Compound  Space group  Method  Result
KAg2YBr6  R3, no. 146  r²SCAN+rVV10  mean K Bader volume 21.2 Å³; mean Ag Bader volume 20.5 Å³; mean Y Bader volume 14.9 Å³; mean Br Bader volume 37.4 Å³
KHoIn2I6  R3, no. 146  r²SCAN+rVV10  mean K Bader volume 22.2 Å³; mean Ho Bader volume 16.9 Å³; mean In Bader volume 34.1 Å³; mean I Bader volume 53.4 Å³
CsMgTiBr6  C2, no. 5  r²SCAN+U+rVV10  mean Cs Bader volume 39.4 Å³; mean Mg Bader volume 5.9 Å³; mean Ti Bader volume 10.4 Å³; mean Br Bader volume 38.8 Å³
Lu(SeO3)F  P21/c, no. 14  r²SCAN  mean Lu Bader volume 11.5 Å³; mean Se Bader volume 13.3 Å³; mean O Bader volume 13.5 Å³; mean F Bader volume 12.3 Å³
Cu8Al2Si  C2/m, no. 12  r²SCAN  mean Cu Bader volume 12.9 Å³; mean Al Bader volume 7.5 Å³; mean Si Bader volume 13.4 Å³
K2SnCl2F4  I4/mmm, no. 139  r²SCAN  mean K Bader volume 21.5 Å³; mean Sn Bader volume 10.2 Å³; mean Cl Bader volume 37.1 Å³; mean F Bader volume 17.4 Å³
tetragonal Tl2Ba2CuO6  -  r²SCAN+U  mean Tl Bader volume 19.2 Å³; mean Ba Bader volume 22.5 Å³; mean Cu Bader volume 9.9 Å³; mean O Bader volume 14.0 Å³
NiPdIrO6  P-31c  r²SCAN+U  mean Ni Bader volume 9.1 Å³; mean Pd Bader volume 10.6 Å³; mean Ir Bader volume 10.6 Å³; mean O Bader volume 10.9 Å³
NaPb2PuBr8  P-1  r²SCAN+U  mean Na Bader volume 10.1 Å³; mean Pb Bader volume 25.9 Å³; mean Pu Bader volume 21.8 Å³; mean Br Bader volume 42.2 Å³
Y3Zn11  Immm, no. 71  r²SCAN  mean Y Bader volume 16.0 Å³; mean Zn Bader volume 17.8 Å³
CuCdF6  R-3, no. 148  r²SCAN  mean Cu Bader volume 6.4 Å³; mean Cd Bader volume 13.8 Å³; mean F Bader volume 13.7 Å³
SrNiIrO6  P312, no. 149  r²SCAN+U  mean Sr Bader volume 17.5 Å³; mean Ni Bader volume 6.6 Å³; mean Ir Bader volume 10.8 Å³; mean O Bader volume 13.8 Å³
LaNi5Sn2  Immm, no. 71  r²SCAN  mean La Bader volume 21.1 Å³; mean Ni Bader volume 14.1 Å³; mean Sn Bader volume 20.6 Å³
K2IrBr6  Fm-3m, no. 225  r²SCAN+rVV10  mean K Bader volume 22.1 Å³; mean Ir Bader volume 15.7 Å³; mean Br Bader volume 33.8 Å³
Y2MnRh3Ge4  P-4m2, no. 115  r²SCAN  mean Y Bader volume 15.6 Å³; mean Mn Bader volume 13.6 Å³; mean Rh Bader volume 20.8 Å³; mean Ge Bader volume 17.6 Å³
Ho2Fe2Si2C  C2/m, no. 12  r²SCAN  mean Ho Bader volume 15.3 Å³; mean Fe Bader volume 13.2 Å³; mean Si Bader volume 18.9 Å³; mean C Bader volume 12.8 Å³
Ca4GaAl3  Pmm2, no. 25  r²SCAN  mean Ca Bader volume 16.4 Å³; mean Ga Bader volume 39.7 Å³; mean Al Bader volume 37.1 Å³
ZrTiPd2  P21/m  r²SCAN  mean Zr Bader volume 14.2 Å³; mean Ti Bader volume 11.4 Å³; mean Pd Bader volume 21.2 Å³
V9GaGe2  Pmmm, no. 47  r²SCAN  mean V Bader volume 11.9 Å³; mean Ga Bader volume 17.2 Å³; mean Ge Bader volume 18.4 Å³
NaBiP2S6  P1, no. 1  r²SCAN  mean Na Bader volume 9.8 Å³; mean Bi Bader volume 22.2 Å³; mean P Bader volume 10.9 Å³; mean S Bader volume 29.0 Å³
Al4Cr2O9  P-3c1, no. 165  r²SCAN+U  mean Al Bader volume 3.2 Å³; mean Cr Bader volume 7.5 Å³; mean O Bader volume 11.7 Å³
Cu2BSe3  Cmc21  r²SCAN  mean Cu Bader volume 14.1 Å³; mean B Bader volume 7.2 Å³; mean Se Bader volume 24.3 Å³
BaSiP2  I-42d, no. 122  r²SCAN+rVV10  mean Ba Bader volume 26.6 Å³; mean Si Bader volume 9.9 Å³; mean P Bader volume 30.5 Å³
Sr2Pd4InBi3  P-4m2, no. 115  r²SCAN+rVV10  mean Sr Bader volume 20.3 Å³; mean Pd Bader volume 23.9 Å³; mean In Bader volume 23.3 Å³; mean Bi Bader volume 28.4 Å³